Simulation summary

IrF3(01-12) (R-3c) covered by ZrN(100) (Fm-3m) by r2SCAN+rVV10 with HSE06 band edges (remark: this method failed a lab check: a barrier's change between two metals on one substrate) → Ec − EF at the interface 2.22 eV, EF − Ev at the interface 1.01 eV
MoP(10-10) (P-6m2) grown on AgGaSe2(110) (I-42d) by r2SCAN+rVV10 → minimum interfacial distance 2.30 angstrom, dipole potential step across the interface 0.57 eV
NbGa3(001) (I4/mmm) grown on FeS2(100) (Pa-3) by r2SCAN+rVV10 (remark: this method failed a lab check: work of separation) → work of separation W_sep 2.21 J/m²
Zr(0001) (P63/mmc) grown on Pd3Sn(111) (Pm-3m) by r2SCAN+rVV10 → work of separation W_sep 3.80 J/m², minimum interfacial distance 2.61 angstrom, contact potential difference Φ(Zr) − Φ(Pd3Sn) -0.35 eV